With rev-vdW-DF2, we obtain for the band of the bend of OH bonded to Si (mixed with the Si-O stretch of OH bonded to Si; motion of the slab's own bonds; one mode per cell) at the reacting site after the step O-H* + SiH2I2 → O-SiH2I* + HI on amorphous SiO2 surface with 4.1 OH groups per nm² (1.5 nm² surface cell) (remark: such values missed their lab check in r2SCAN+rVV10; one small patch, and a learned potential made the glass; the product may have lower forms) a band position (harmonic approximation) of 940 1/cm.
With r²SCAN ΔSCF on r²SCAN+rVV10 geometries, we obtain for an O atom (bonded to S; accepting an H bond from O) of intact adsorbed SOCl2 on hydroxylated monoclinic HfO2 (-111) facet with 2.3 terminal OH and 2.3 μ-OH groups per nm² (areal coverage of 0.76 per square nanometer) (remark: its lab check passed, but had no case like this; partly dissociated, with a bond stretched by over 18%; at best metastable, as a reacted form is lower) a BE(O 1s) relative to E_vac of the surface prior to adsorption (single-line experimental calibration) of 536.75 eV, an O 1s chemical shift referenced to the substrate's own O 1s line of 1.55 eV, a ΔBE_initial(O 1s) vs. substrate peak of 0.93 eV and a relaxation contribution to the O 1s chemical shift with respect to the substrate peak of 0.62 eV.